Calculated properties

Calculations on AlCpCl2 adsorbed on Al/Cu-terminated θ-CuAl2(101) with detailed balance with unit sticking on r2SCAN+rVV10//rev-vdW-DF2 (remark: the same calculation in rev-vdW-DF2 missed its lab check on binding energies) yield a log10 of the desorption rate constant in s⁻¹ (200 °C) of -1.5, a log10 of the desorption rate constant in s⁻¹ (300 °C) of 1.7 and a log10 of the desorption rate constant in s⁻¹ (400 °C) of 3.9. Calculations on HF/HfSi(210) (Si termination, lattice parameters b < c < a) with detailed balance with unit sticking on rev-vdW-DF2 (remark: this method missed its lab check on binding energies) yield a log10 of the desorption rate constant in s⁻¹ (200 °C) of 8.3, a log10 of the desorption rate constant in s⁻¹ (300 °C) of 9.4 and a log10 of the desorption rate constant in s⁻¹ (400 °C) of 10.2. With detailed balance with unit sticking on RPBE//rev-vdW-DF2, we obtain for Al(C2H5)2F on Al-terminated D0₂₃-ZrAl3(110) (remark: the same calculation in rev-vdW-DF2 missed its lab check on binding energies; some starts fell apart, so it may be short-lived) a log10 of the desorption rate constant in s⁻¹ (200 °C) of 11.5, a log10 of the desorption rate constant in s⁻¹ (300 °C) of 12.7 and a log10 of the desorption rate constant in s⁻¹ (400 °C) of 13.5. Calculations on HMe-amd adsorbed on Ni/Si-terminated NiSi(010) (axes b < a < c) (HMe-amd: N,N'-dimethylacetamidine) with detailed balance with unit sticking on optB88-vdW//rev-vdW-DF2 (remark: the same calculation in rev-vdW-DF2 missed its lab check on binding energies) yield a log10 of the desorption rate constant in s⁻¹ (200 °C) of -4.3, a log10 of the desorption rate constant in s⁻¹ (300 °C) of -0.1 and a log10 of the desorption rate constant in s⁻¹ (400 °C) of 2.9. With detailed balance with unit sticking on rev-vdW-DF2, we obtain for CH3CH2NCH2 adsorbed on Al-terminated Ni2Al3(10-11) (remark: this method missed its lab check on binding energies) a log10 of the desorption rate constant in s⁻¹ (200 °C) of -8.6, a log10 of the desorption rate constant in s⁻¹ (300 °C) of -4.0 and a log10 of the desorption rate constant in s⁻¹ (400 °C) of -0.8. Calculations on CH3CH2CH2CH3 on Ir(100) with detailed balance with unit sticking on rev-vdW-DF2 (remark: this method missed its lab check on binding energies) yield a log10 of the desorption rate constant in s⁻¹ (200 °C) of 9.6, a log10 of the desorption rate constant in s⁻¹ (300 °C) of 10.7 and a log10 of the desorption rate constant in s⁻¹ (400 °C) of 11.4. With detailed balance with unit sticking on r2SCAN+rVV10//rev-vdW-DF2, we obtain for cyclic CH2CH2CH2CH2CH2 adsorbed on Al-terminated NiAl(100) (remark: the same calculation in rev-vdW-DF2 missed its lab check on binding energies) a log10 of the desorption rate constant in s⁻¹ (200 °C) of 11.7, a log10 of the desorption rate constant in s⁻¹ (300 °C) of 12.3 and a log10 of the desorption rate constant in s⁻¹ (400 °C) of 12.7. Calculations on CHCCHO on Rh(100) with detailed balance with unit sticking on rev-vdW-DF2 (remark: this method missed its lab check on binding energies) yield a log10 of the desorption rate constant in s⁻¹ (200 °C) of -23.4, a log10 of the desorption rate constant in s⁻¹ (300 °C) of -15.9 and a log10 of the desorption rate constant in s⁻¹ (400 °C) of -10.7.